DFT results

| Compound | Space group | System | Method | Remark | Result |
|---|---|---|---|---|---|
| (021)-oriented Na2CrO3 surface | Cc | - | r²SCAN | may be polar | surface formation energy 0.71 J/m² |
| HfPdAuIn | F-43m | - | r²SCAN | - | atomic volume 18.3 Å³/atom |
| (001)-oriented WNiPd surface | Pmmn | no spin | r²SCAN | - | work function φ 4.79 eV |
| (103)-oriented Tl3ZnCl5 surface | I4/mcm | - | r2SCAN+rVV10 | perhaps lowered by a distortion | surface formation energy 0.31 J/m² |
| K3LiSi4 | P213 | - | HSE | - | theoretical smallest valence-to-conduction band separation at the same k-point 2.28 eV |
| (001)-oriented HgIn2SnS6 surface | I41/amd | - | r²SCAN | - | IP 6.16 eV |
| (110)-oriented TiNi2Pt surface | Cmcm | no spin | r²SCAN | - | surface formation energy 2.25 J/m² |
| YZr2O5Cl | P21/c | - | r2SCAN+rVV10 | - | atomic volume 13.5 Å³/atom |
| CaZnGe | P63/mmc | - | GGA-PBEsol | - | density 4.70 g/cm^3; energy relative to the most stable decomposition products -36 meV/atom; total density of states (TDOS) at E_F 0.14 per eV per atom |
| W17Re12 | I-43m | dilute Cu dopant | r²SCAN | - | E_sol(Cu) 0.64 eV; ΔH_sol(Cu) at saturation 0.64 eV; V(cell with one Cu solute) − V(pristine cell) -3.5 Å³; excess of the dissolution enthalpy at saturation over its element-referenced value 0.00 eV |
| Hf2Ti2RuIr3 | Amm2 | - | OFR2 | - | atomic volume 16.1 Å³/atom |
| AgZn2(AsO4)2 | P-1 | - | HSE | - | theoretical VBM–CBM gap 2.23 eV |
| PrLuO3 perovskite | - | neutral V_Lu | r²SCAN | 4f moments left out | vacancy-induced change in total magnetic moment 1 μ_B |
| Os2Si2TeSe | P21 | - | GGA-PBEsol | - | theoretical VBM–CBM gap 0.55 eV |
| La2MoO6 | I41/acd | - | r²SCAN | - | bulk modulus B 104 GPa |
| Os2Be2AlSiH | P1 | - | r²SCAN | - | atomic volume 10.4 Å³/atom |